| Formula | Case | Functional | Remark | Result |
|---|---|---|---|---|
| HF-treated amorphous HfO$_2$ (bare before treatment, 0.8 HF/nm² adsorbed) | reaction HF(g) → HF(surface, split or whole), surface area of 1.20 nm² per cell | r²SCAN+rVV10 | not checked against measurements; one patch of a glass that a learned potential made | mean reaction energy (from zero up to this coverage) -2.87 eV |
| initially bare Ru(0001), after adsorbing 23.8 F per nm² | reaction 1/2 F2(g) → F(surface), 0.76 nm² cell | rev-vdW-DF2//r²SCAN+rVV10 | r2SCAN+rVV10 missed its lab check; a rebuilt layer, which a real surface needn't reach | mean reaction energy (from zero up to this coverage) -2.45 eV; mean reaction energy (from 15.9 per nm² up to this coverage) -2.03 eV |
| Cl-covered Pt(111) at a coverage of 15.0 Cl atoms/nm², starting from the clean surface | reaction HCl(g) → Cl(surface) + 1/2 H2(g), surface area of 0.80 nm² per cell | r²SCAN+rVV10 | this method missed its lab check; a rebuilt layer, which a real surface needn't reach; r2SCAN+rVV10's magnetism here may be an artefact | mean reaction energy (from zero up to this coverage) -0.21 eV |
| N-covered Ni(100) at a coverage of 12.5 N atoms/nm², starting from the clean surface | reaction 1/2 N2(g) → N(surface), surface area of 0.96 nm² per cell | r²SCAN+rVV10 | this method missed its lab check; a lower structure may exist; a rebuilt layer, which a real surface needn't reach; its electronic state is in doubt; the slab may be too thin | mean reaction energy (from zero up to this coverage) -0.52 eV; mean reaction energy (from 8.3 per nm² up to this coverage) 0.49 eV |
| hydroxylated α-cristobalite SiO$_2$(101) with 4.9 single silanols per nm², after adsorption of 1.2 HCl per nm² | reaction HCl(g) → HCl(surface, split or whole), surface area of 1.63 nm² per cell | r²SCAN+rVV10 | not checked against measurements | mean reaction energy (from zero up to this coverage) -0.54 eV; mean reaction energy (from 0.6 per nm² up to this coverage) -0.60 eV |
| initially bare Pd(110), after adsorbing 7.0 Cl per nm² | reaction Cl(g) → Cl(surface), 0.86 nm² cell | r²SCAN+rVV10 | this method missed its lab check; its electronic state is in doubt; r2SCAN+rVV10's magnetism here may be an artefact | mean reaction energy (from zero up to this coverage) -3.31 eV |
| initially bare Cu(100), after adsorbing 11.8 Br per nm² | reaction 1/2 Br2(g) → Br(surface), 1.01 nm² cell | rev-vdW-DF2//r²SCAN+rVV10 | r2SCAN+rVV10 missed its lab check; a rebuilt layer, which a real surface needn't reach | mean reaction energy (from zero up to this coverage) -1.36 eV; mean reaction energy (from 7.9 per nm² up to this coverage) -0.41 eV |
| initially bare anatase TiO2(101), after adsorbing 1.7 HF per nm² | reaction HF(g) → HF(surface, split or whole), 1.16 nm² cell | HSE06//r²SCAN+rVV10 | not checked against measurements | mean reaction energy (from zero up to this coverage) -1.13 eV; mean reaction energy (from 0.9 per nm² up to this coverage) -1.29 eV |
| HF/hydroxylated m-ZrO$_2$($\bar{1}$11), θ(HF) = 0.8 nm⁻², bridging OH before adsorption 4.5 nm⁻² | reaction HF(g) → HF(surface, split or whole), surface area of 1.33 nm² per cell | r²SCAN+rVV10 | not checked against measurements; a rebuilt layer, which a real surface needn't reach | mean reaction energy (from zero up to this coverage) -1.80 eV |
| Si(111) bearing one H per top Si atom, following adsorption of 2.6 HCl per nm² | reaction HCl(g) → HCl(surface, split or whole), surface area of 1.15 nm² per cell | rev-vdW-DF2//r²SCAN+rVV10 | r2SCAN+rVV10 missed its lab check on metals; a rebuilt layer, which a real surface needn't reach | mean reaction energy (from zero up to this coverage) -0.55 eV; mean reaction energy (from 1.7 per nm² up to this coverage) -0.95 eV |
| OH-terminated a-Ta$_2$O$_5$ with 0.8 HF/nm² adsorbed (rearranged structure) | reaction HF(g) → HF(surface, split or whole), surface area of 1.27 nm² per cell | rev-vdW-DF2//r²SCAN+rVV10 | not checked against measurements; one patch of a glass that a learned potential made | mean reaction energy (from zero up to this coverage) -1.20 eV |
| initially bare α-MoO3(010), after adsorbing 10.8 HF per nm² | reaction HF(g) → HF(surface, split or whole), 1.29 nm² cell | RPA@PBEsol//r²SCAN+rVV10 | not checked against measurements; a rebuilt layer, which a real surface needn't reach; the slab may be too thin | mean reaction energy (from zero up to this coverage) -0.24 eV |